Simulation summary

Formula  Space group  System  Functional  Remark  Result
alpha-Al2O3  R-3c  Fe on Al's site, net spin 4 μB at charge +1 and 5 μB at charge 0, in a metastable form at charge +1  HISS  this method missed its lab check  transition level above valence band (+1/0) 1.15 eV; transition level below conduction band (+1/0) 8.29 eV
amorphous HfO2 with 6.7×10¹⁴ OH/cm²  -  reaction O-[C3H9Si]* + Hf(NMe2)4 → O-Hf(NMe2)3* + [C3H9Si]NMe2 (Hf(NMe2)4 = tetrakis(dimethylamido)hafnium) at a full inhibitor layer of hexamethyldisilazane (bound by SiMe3(NHSiMe3) + H* → SiC3H9* + SiC3H11N; 2.5 per nm²), supercell area 1.19 nm², p_gas = 10 Pa  transition-state theory on HSE06-D3(BJ)//r2SCAN+rVV10  not checked against measurements; an unconfirmed saddle; one patch of a glass that a learned potential made; other bonds change too; with estimated vibrations  log10 of the rate constant of the reaction from the adsorbed state in s⁻¹ (250 °C) -11.1
amorphous SiO2 with 4.1 OH per nm²  -  surface O atom (bonded to Si, and to Zr of the adsorbate; 0.5 Å below the adsorbate-free surface's top heavy atom; one of 2 alike) beside the adsorbed product of the step O-H* + O-ZrCl3* → (O)2ZrCl2* + HCl (earlier: ZrCl4 binds at O-H and loses Cl as HCl), coverage 0.69 per nm²  PBEsol ΔSCF on r2SCAN+rVV10 geometries  its lab check passed, but had no case like this; one small patch, and a learned potential made the glass; the surface is metastable, as it has a lower form; the product may have lower forms  core-level O 1s binding energy (from the vacuum level of the adsorbate-free surface, calibrated to one measured line) 537.55 eV; core-level O 1s binding-energy shift (relative to the substrate's own line) -0.62 eV
BMe3 adsorbed on hydroxylated monoclinic ZrO2(-111), with 4.5 bridging OH per nm²  -  0.75 intact molecules per nm²  rev-vdW-DF2//r2SCAN+rVV10  not checked against measurements; a bond of the surface opens  adsorption energy (negative if bound) -0.81 eV
an isolated pair of neutral Li and Sb atoms  -  lowest electronic state found  scalar-relativistic r2SCAN  -  highest occupied orbital energy (1.4 Å apart) -5.22 eV; highest occupied orbital energy (1.5 Å apart) -5.08 eV; highest occupied orbital energy (1.6 Å apart) -4.51 eV; highest occupied orbital energy (1.8 Å apart) -4.19 eV; highest occupied orbital energy (2 Å apart) -4.00 eV; highest occupied orbital energy (2.2 Å apart) -4.06 eV
wurtzite AlN  P63mc  Si on N's site, net spin 2 μB at charge +1 and 1 μB at charge 0  HISS + one-dimensional multiphonon theory with HSE06 coupling  the carrier changes its orbital on the way; from an extrapolated curve; other routes probably dominate; depends on where the coupling is taken; such values missed their lab check badly, and real capture can be far faster  direct multiphonon capture cross-section at 300 K (hole capture at charge 0) 3e-24 cm²
β-phase Si3N4(0001) covered by 6.0 OH and 6.0 NH per nm²  -  reaction O-H* + SiMe3(NMe2) → O-SiMe3* + HNMe2 (SiMe3(NMe2) = (dimethylamino)trimethylsilane), supercell area 1.50 nm², p_gas = 10 Pa  transition-state theory on ωB97M-V//r2SCAN+rVV10  r2SCAN+rVV10 missed its lab check on sticking probabilities; a higher saddle may lie on the way; the saddle covers only part of the step; the slab has a lower form  Arrhenius activation energy of the reaction from the adsorbed state (250 °C) 0.56 eV; log10 of the rate constant of the reaction from the adsorbed state in s⁻¹ (250 °C) 5.3; log10 of the reverse rate constant in s⁻¹ (250 °C) -1.1; log10 of the reaction probability per collision (250 °C) -4.6
reaction MoCp(CO)2(NO)* → MoCp(CO)2* + NO* on Mo(110) precovered with 11.4 H per nm²  -  in-plane cell area 1.75 nm²  harmonic transition-state theory on r2SCAN+rVV10//rev-vdW-DF2  the same calculation in rev-vdW-DF2 missed its lab check on clean surfaces' barriers; only an estimate, as no saddle converged; may be too fast, as any rise to the separated fragments isn't counted  log10 of the reaction probability per collision from the gas (300 °C, if the layer doesn't block it) 0.0
gaseous PdF2⁺  -  quartet, cation of: palladium difluoride  ωB97X-D3(BJ)  a ground state's spin is unsure  Hirshfeld charge on the Pd atom 1.25 e; Hirshfeld charge on each F atom -0.12 e; Hirshfeld spin population on the Pd atom 1.97; Hirshfeld spin population on each F atom 0.52
interstitial C near the interface of SiO2 on 4H-SiC(1-100)  -  0.9 Å into the 4H-SiC from interface 1, bonded to 3 C at charge +2, bonded to 3 C + 1 Si at charge -4, Fermi level at the VBM of 4H-SiC, against graphite  hybrid DFT (HSE06)  one site in one model; includes a wider rearrangement of the stack; the defect moves or rebonds away from this site; not converged with the cell's size; an unsure charge correction; not checked against measurements  formation energy (charge -2) 7.82 eV; formation energy (charge -3) 10.54 eV; formation energy (charge -4) 13.69 eV
otherwise uncovered silicon (001) surface with 2×1 periodicity  -  reaction CH3* → CH2* + H* (decomposition of an adsorbed fragment; the group's H moves to a surface Si atom that is two bonds from its site, and its C atom bonds to a surface Si atom that is bonded to its site) at the two atoms of one dimer (Si-CH3 and Si-H), A = 2.36 nm² per surface cell  r2SCAN+rVV10  a bare dimer is flat rather than buckled in some state; a state with two lone dangling bonds may have a lower, spin-polarized form  length of the new H-Si bond in the product 1.49 Å; length of the new C-Si bond in the product 1.89 Å
ClF3 + F channel of gas-phase ClF4 dissociation  -  -  B2GP-PLYP-D3(BJ)//ωB97X-D3(BJ)  not checked against measurements  bond dissociation energy at 0 K 0.46 eV
gallium phosphide  P6_3mc, hexagonal  (10-10) Holt-type IDB, after in-plane rigid-body translation from the ideal configuration  DFT (r2SCAN)  -  expansion normal to the fault 0.038 Å
gallium-doped ZrO2, monoclinic P21/c polymorph, 6.25% cation-site substitution, 1.56% of O sites vacant as compensation  -  ε_xx = ε_yy = +2% referred to the polar phase's (001) plane, this phase's own lowest-energy orientation, one SQS realization, Zr30Ga2O63  r2SCAN+rVV10  -  density 5.746 g/cm³; effective polar phonon frequency 345 cm-1
low-density non-crystalline InGaZnO4 (mass density 5.53 g/cm³)  -  interstitial H (charge 0; as H on metal; nearest metals Zn at 1.7 Å, Zn at 1.8 Å, Ga at 3.1 Å, Zn at 3.4 Å and Ga at 3.6 Å)  LAK on r2SCAN geometries  not checked against measurements; a learned potential made the glass; the structure isn't a minimum in HSE06; this form is never the stable one in HSE06  standard deviation of the whole ESR pattern from In, Ga and H hyperfine splittings 10.2 mT; standard deviation of the whole ESR pattern from In, Ga and H hyperfine splittings (without the nucleus that adds most) 2.9 mT; participation ratio of the spin (as a share of a cell of about 170 atoms) 0.038
interstitial H atom near the interface of Al2O3 with GaN(0001)  -  Ga-face (0001) GaN/amorphous Al2O3 interface 1, 0.6 Å on the a-Al2O3 side, bonded to 1 O in charge state +1, to 1 Al in charge state -1  hybrid DFT (HSE06)  one site in one model; this method missed its lab check  isotropic H-1 hyperfine coupling of the atom with the most spin (charge state 0) 1098.1 MHz
cyclo[C(C(CH)(CH3))CHCHC(CH3)CHCH](ads) + O(ads) → cyclo[C(C(C)(CH3))CHCHC(CH3)CHCH](ads) + OH(ads) on Ru(0001)  -  -  harmonic transition-state theory on optB88-vdW//rev-vdW-DF2  the same calculation in rev-vdW-DF2 missed its lab check on barriers  log10 of the forward rate constant in s⁻¹ (200 °C, per site at unit coverages) -1.9; log10 of the forward rate constant in s⁻¹ (300 °C, per site at unit coverages) 0.8; log10 of the forward rate constant in s⁻¹ (400 °C, per site at unit coverages) 2.7; log10 of the backward rate constant in s⁻¹ (300 °C, per site at unit coverages) 4.7
gas-phase electron-impact dissociative ionization e + ReOCl2 → ReCl2⁺ + O + 2e  -  -  ωB97M-V//ωB97X-D3(BJ)  not checked against measurements  thermochemical threshold energy at 0 K 15.33 eV
isolated Se⁰–Mo⁰ atom pair  -  lowest-energy state found, with respect to the isolated atoms  scalar-relativistic r2SCAN  not checked against measurements  interaction energy (2.2 Å apart) -3.174 eV
tantalum nitride  P-6m2, hexagonal  suspended (0001)-oriented film, 0.72 nm in thickness,, 5 atomic layers, Ta-terminated on both sides, T = 300 K, transport along [1-100]  RPBE on rescaled r2SCAN geometries  not checked against measurements; functionals differ widely on its moments  ballistic conductance per width (Fermi level shifted by -0.2 eV) 10.4 G₀/nm; ballistic conductance per width (Fermi level shifted by -0.1 eV) 9.34 G₀/nm; ballistic conductance per width (Fermi level shifted by +0.1 eV) 6.87 G₀/nm; ballistic conductance per width (Fermi level shifted by +0.2 eV) 5.52 G₀/nm
Co adatom (single) on Co(0001), top layer Co_3Au in composition  -  -  transition-state theory on RPBE  not checked against measurements; the added element's arrangement is assumed  rate per path of hopping in the easiest direction (25 °C) 11 s⁻¹; rate per path of hopping in the easiest direction (100 °C) 2300 s⁻¹; rate per path of hopping in the easiest direction (250 °C) 1.1e+06 s⁻¹; rate per path of hopping in the easiest direction (400 °C) 3.2e+07 s⁻¹
amorphous TiO2 with 4.1×10¹⁴ OH/cm²  -  MoCl5 adsorbed on a full inhibitor layer of butanethiol (bound by BuSH + OH* → C4H9S* + H2O; 2.7 per nm²), A = 1.46 nm² per cell  transition-state theory on rev-vdW-DF2//r2SCAN+rVV10  not checked against measurements; one patch of a glass that a learned potential made; with estimated vibrations  Arrhenius activation energy of molecular desorption (400 °C) 1.36 eV; log10 of the rate constant of molecular desorption in s⁻¹ (250 °C) 5.4; log10 of the rate constant of molecular desorption in s⁻¹ (400 °C) 8.4; log10 of the rate constant of molecular desorption in s⁻¹ (550 °C) 10.2
isolated Sc⁰–Au⁰ atom pair  -  CM-frame energies, classical scattering off the repulsive wall of the lowest electronic state found  scalar-relativistic ωB97M-V  not checked against measurements  momentum-transfer cross section (at 100 eV) 4.36 Å²; momentum-transfer cross section (at 300 eV) 2.77 Å²; momentum-transfer cross section (at 1000 eV) 1.56 Å²; momentum-transfer cross section (at 3000 eV) 0.829 Å²
vulcanite CuTe  Pmmn  r2SCAN structure, axes a < b < c  LAK + Boltzmann transport with a constant relaxation time  the same calculation in r2SCAN missed its lab check on Hall coefficients for a constant mean free path; without dispersion, so weakly bound layers or chains may lie too far apart; the lattice has imaginary phonons at 295 K in one or more functionals; so anisotropic that a polycrystal's value can lie far from the mean; numerically unsure, as it hardly conducts in one direction  ordinary weak-field Hall coefficient at 295 K (negative if electron-like) (field along a) -2.85 ×10⁻¹⁰ m³/C; ordinary weak-field Hall coefficient at 295 K (negative if electron-like) (field along b) -3.66 ×10⁻¹⁰ m³/C; ordinary weak-field Hall coefficient at 295 K (negative if electron-like) (field along c) 1.21 ×10⁻¹⁰ m³/C; ordinary weak-field Hall coefficient at 295 K (negative if electron-like) (averaged over directions) -1.76 ×10⁻¹⁰ m³/C
fluorinated β-Ga2O3(010), with 11.6 F per nm²  -  reaction Ga(CH3)2* + F* + Al(CH3)3(g) → Ga(CH3)3* + AlF(CH3)2(g) at a top Ga atom (originally bonded to 3 F and 2 O), 1.37 nm² cell  r2SCAN+rVV10  not checked against measurements; a state may be metastable; the surface is metastable, as it has a lower form  reaction energy of the ligand's uptake -0.16 eV
gaseous Nb(OH)4  -  name: tetrahydroxoniobium  ωB97M-V//ωB97X-D3(BJ)  -  change in the cation's energy on relaxing from the neutral's geometry -1.17 eV
wurtzite Ga0.75Sc0.25N with Al on 33.3% of the cation sites  -  stress-free, one quasi-random Ga20Al16Sc12N48 cell  DFT-LDA  -  lattice constant a 3.221 Å; lattice constant c 5.063 Å
AlEt3 adsorbed on fluorinated wurtzite ZnO(10-10), with 11.9 F per nm²  -  coverage 0.75 per nm², intact  r2SCAN+rVV10  the surface is metastable, as it has a lower form; a bond of the surface opens  shortest bond from adsorbate C to surface Zn 2.00 Å; shortest bond from adsorbate Al to surface F 1.78 Å; largest change in Al-C bond length on adsorption 0.350 Å
gas-phase dissociative ionization e⁻ + Sn(allyl)Cl3 → SnCl3⁺ + allyl + 2 e⁻  -  -  PBE0-D3(BJ)//ωB97X-D3(BJ)  not checked against measurements  thermochemical threshold energy at 0 K 10.80 eV
TiCpNCl3 adsorbed on N/Ti-terminated TiN(100)  -  -  rev-vdW-DF2  this method missed its lab check  formation energy (against Ti(s), CH4(g), HCl(g), NH3(g) and H2(g)) -1.32 eV
aqueous hydrolysis of the silicon–nitrogen bond by H2O in silicon nitride modeled as the Si(NH2)2F-NH2 cluster  -  associative mechanism, in pure water, 3 extra water molecules treated explicitly  r2SCAN-D4/SMD//B3LYP-D4  this method missed its lab check; ωB97M-V's Si-N barriers are far below those from measured etch rates  Gibbs energy barrier at 25 °C (largest rise from the reactants or any minimum reached first) 41.9 kJ/mol; log10 of the Eyring rate per bond in s⁻¹ (25 °C, in pure water) 5.5
amorphous In-Ga-Zn oxide (In:Ga:Zn = 3:2:1)  -  O atom (bonded to 1 In, 2 Ga and 1 Zn at 1.90 to 2.29 Å), defect-free, quenched sample 1  LAK on r2SCAN geometries  such values missed their lab check; a learned potential made the glass  quadrupole coupling C_Q of ¹⁷O 2.84 MHz